First-principles data

harmonic transition-state theory on RPBE//rev-vdW-DF2 predicts that the reaction SiH3N(C(CH3)(NCH(CH3)2))(CH(CH3)2)* → SiH2N(C(CH3)(NCH(CH3)2))(CH(CH3)2)* + H* on Si-terminated NiSi2(111) (remark: the reactant is unbound in this method, so this means little) has a log10 kf(200 °C) in s⁻¹ of -4.4, a log10 kf(300 °C) in s⁻¹ of -1.8 and a log10 kf(400 °C) in s⁻¹ of 0.0.
harmonic transition-state theory on optB88-vdW//rev-vdW-DF2 predicts that the elementary step Al(N(CH3)2)Cl2* → N(CH3)2* + AlCl2* on RuAl(100) with Al termination (remark: the same calculation in rev-vdW-DF2 missed its lab check on barriers) has a log10 kf(200 °C) in s⁻¹ of 0.3, a log10 kf(300 °C) in s⁻¹ of 2.7, a log10 kf(400 °C) in s⁻¹ of 4.3, a log10 of the reverse rate constant in s⁻¹ at 300 °C, per site at unit coverages of 11.7 and a log10 of the reaction probability per gas-surface collision at 300 °C of 0.0.
harmonic transition-state theory on rev-vdW-DF2 gives the reaction HCOOH* + O* → HCOO* + OH* on Mo(110) precovered with 10.7 O per nm² (A = 1.12 nm²) (remark: this method missed its lab check on clean surfaces' barriers; the layer rearranges into a lower form than its reference; the layer has a lower arrangement that the search missed) a log₁₀(k1/s⁻¹), forward step, per site with θ = 1 for each adsorbed reactant, T = 200 °C of 11.3, a log₁₀(k1/s⁻¹), forward step, per site with θ = 1 for each adsorbed reactant, T = 300 °C of 11.7 and a log₁₀(k1/s⁻¹), forward step, per site with θ = 1 for each adsorbed reactant, T = 400 °C of 11.9.
harmonic transition-state theory on rev-vdW-DF2 gives the step with initial state cyclo[C(CHC)CHCHCHCH]* and final state CHCHCHCHCCHC* on Rh (111) (remark: this method missed its lab check on barriers) a log10 kf(200 °C) in s⁻¹ of 1.5, a log10 kf(300 °C) in s⁻¹ of 3.5, a log10 kf(400 °C) in s⁻¹ of 4.9 and a log10 of the reverse rate coefficient in s⁻¹ at 300 °C of 5.7.
harmonic transition-state theory on r²SCAN+rVV10//rev-vdW-DF2 predicts that the reaction TiF3* → TiF2* + F* on Al-terminated Al3Ti(110) (remark: the same calculation in rev-vdW-DF2 missed its lab check on barriers; may include the slab's own magnetism) has a log10 kf(200 °C) in s⁻¹ of 5.0, a log10 kf(300 °C) in s⁻¹ of 6.4 and a log10 kf(400 °C) in s⁻¹ of 7.4.
harmonic transition-state theory on r²SCAN+rVV10//rev-vdW-DF2 gives the reaction CH3C(CH2)C(CH2)(CH3)O* → dmbd* + O* on Ru(10-11) (dmbd: 2,3-dimethylbutadiene) (remark: the same calculation in rev-vdW-DF2 missed its lab check on barriers) a log10 kf(200 °C) in s⁻¹ of 8.9, a log10 kf(300 °C) in s⁻¹ of 9.7, a log10 kf(400 °C) in s⁻¹ of 10.2 and a log10 of the reverse rate constant in s⁻¹ at 300 °C, per site at unit coverages of -1.4.
harmonic transition-state theory on rev-vdW-DF2 predicts that HCN* dissociation to CN* + H* over the hexagonal MoSi2(10-11) surface with Si termination (remark: this method missed its lab check on barriers; the surface itself rearranges; no saddle, as the path falls straight to the products) has a log10 kf(200 °C) in s⁻¹ of 2.3, a log10 kf(300 °C) in s⁻¹ of 4.5, a log10 kf(400 °C) in s⁻¹ of 6.1, a log10 of the reverse rate constant in s⁻¹ at 300 °C, per site at unit coverages of 5.8 and a log10 of the reaction probability per gas-surface collision at 300 °C of 0.0.
harmonic transition-state theory on RPBE//rev-vdW-DF2 predicts that MoO2Br2* + SiI3* → MoO2Br* + SiBrI3* on Mo3Si(110) (Si termination) (remark: a much lower path may exist; only an estimate, as no saddle converged) has a log₁₀(k1/s⁻¹), forward step, per site with θ = 1 for each adsorbed reactant, T = 200 °C of 3.7, a log₁₀(k1/s⁻¹), forward step, per site with θ = 1 for each adsorbed reactant, T = 300 °C of 5.3, a log₁₀(k1/s⁻¹), forward step, per site with θ = 1 for each adsorbed reactant, T = 400 °C of 6.4 and a log10 of the reverse rate constant in s⁻¹ at 300 °C, per site at unit coverages of 6.7.
harmonic transition-state theory on RPBE//rev-vdW-DF2 gives protonation of adsorbed acac by NH3* to form Hacac* and NH2* on Co(0001) (Hacac: acetylacetone (enol), acac: acetylacetonate) a log₁₀(k1/s⁻¹), forward step, per site with θ = 1 for each adsorbed reactant, T = 200 °C of 0.6, a log₁₀(k1/s⁻¹), forward step, per site with θ = 1 for each adsorbed reactant, T = 300 °C of 2.7, a log₁₀(k1/s⁻¹), forward step, per site with θ = 1 for each adsorbed reactant, T = 400 °C of 4.1 and a log10 of the reverse rate constant in s⁻¹ at 300 °C, per site at unit coverages of 9.2.
harmonic transition-state theory on RPBE//rev-vdW-DF2 predicts that C2H2(ads) → 2 CH(ads) on TaSi2(10-12) with Si termination has a log10 kf(200 °C) in s⁻¹ of 4.5, a log10 kf(300 °C) in s⁻¹ of 6.0, a log10 kf(400 °C) in s⁻¹ of 7.1, a log10 of the reverse rate constant in s⁻¹ at 300 °C, per site at unit coverages of 2.7 and a log10 of the reaction probability per gas-surface collision at 300 °C of 0.0.
harmonic transition-state theory on RPBE//rev-vdW-DF2 predicts that cyclo[CH(O)CH2CHCHCHCH2CH2CH]_ads → cyclo[CH(O)CH2CHCHCHCHCH2CH]_ads + H_ads at the copper (111) surface has a log10 kf(200 °C) in s⁻¹ of 6.1, a log10 kf(300 °C) in s⁻¹ of 7.4, a log10 kf(400 °C) in s⁻¹ of 8.3 and a log10 of the reverse rate constant in s⁻¹ at 300 °C, per site at unit coverages of 8.0.
harmonic transition-state theory on optB88-vdW//rev-vdW-DF2 predicts that cleavage of chlorine from surface-bound SiCl2F, with SiClF and Cl both staying adsorbed, on tetragonal WSi2(112) terminated by silicon (remark: the same calculation in rev-vdW-DF2 missed its lab check on barriers; the saddle has no imaginary mode on a rigid slab; the surface itself rearranges) has a log10 kf(200 °C) in s⁻¹ of 9.7, a log10 kf(300 °C) in s⁻¹ of 10.2, a log10 kf(400 °C) in s⁻¹ of 10.5 and a log10 of the reverse rate constant in s⁻¹ at 300 °C, per site at unit coverages of 8.0.